Calculated properties

Compound, System, Method, Remark, "Effective coordination number in cation layer 1, counted from the positively polarized surface", "Effective coordination number in cation layer 2, counted from the positively polarized surface", "Effective coordination number in cation layer 3, counted from the positively polarized surface", "Effective coordination number in cation layer 4, counted from the positively polarized surface", "Effective coordination number in cation layer 5, counted from the positively polarized surface", "Effective coordination number in cation layer 6, counted from the positively polarized surface"
free-standing (001) slab of polar orthorhombic (Pca21) ZrO₂ with 6 cation layers, "c is the polar axis, 2 O per 27 Å² exchanged for F on each surface (2 F per O), faces assigned from the as-cleaved polarization", r²SCAN+rVV10, "not checked against measurements; the film left that phase as it relaxed, and what it became depends on the search", 6.9, 6.7, 6.7, 6.7, 6.7, 6.9